Simulation summary

hexagonal Ra3SnO (radium tin oxide) [P6_3/mmc, #194], (11-21) slab
functional: r²SCAN
workfunction: 2.19 eV

orthorhombic Ti2Nb2Re2HgBi [Pmma, #51]
functional: r²SCAN
formation energy per atom: -0.23 eV per atom

Sr3GeO5 [P4/ncc]
functional: r2SCAN+rVV10
atomic volume: 15.1 Å³ per atom

orthorhombic Sr2TaN3 (strontium tantalum nitride) [Cmcm, #63]
functional: r²SCAN
formation energy per atom: -1.31 eV per atom

rhombohedral GeAs2Te4 [R-3m, #166]
functional: r2SCAN+D4
calculated bandgap energy: 0.29 eV

monoclinic intermetallic ErTmAu2 [P2_1/m, #11]
functional: r²SCAN
remark: 4f moments left out
magnetic moment per atom: 0.00 μB/atom

monoclinic ThRe2N6 (thorium rhenium nitride) [C2/m, #12], without spin polarization
functional: r2SCAN+rVV10
formation energy per atom: -0.46 eV per atom

orthorhombic TiGe2O6 [Pbcn, #60]
functional: HSE
calculated bandgap energy: 4.23 eV

monoclinic Li2GeSe3 [P2_1/c, #14]
functional: r2SCAN+rVV10
modulus of elasticity in shear: 11 GPa
modulus of elasticity in tension: 29 GPa

cubic CoTe3 (cobalt telluride) [Im-3, #204]
functional: r2SCAN+rVV10
atomic volume: 26.1 Å³ per atom

orthorhombic Ba2ZnP2 (barium zinc phosphide) [Ibam, #72], (100) slab
functional: r²SCAN
surface formation energy: 0.37 J m-2

orthorhombic intermetallic Sm3Ru2In [Cmcm, #63]
functional: rev-vdW-DF2
D_calc: 9.42 g/cm3
E_compound − E_competing phases: 101 meV/atom
density of states at the Fermi level: 0.63 per eV per atom